r²SCAN run on Fe2MnB(210) surface in Pnma, #62 finished: surface energy = 2.68 J/m2
r2SCAN+rVV10 run on Ag2ZnSnS4 in Pc finished: bulk modulus = 64 GPa
HSE run on HfBa3O5 in I4/mcm, #140 finished: net magnetic moment = 0.00 μB/atom
derived from HSE06, and from the study of doping limits (r2SCAN, against HSE06's band edges) run on AgSmSrBaO5 in Pmc21, #26 finished: span between the two doping limits = 0.32 eV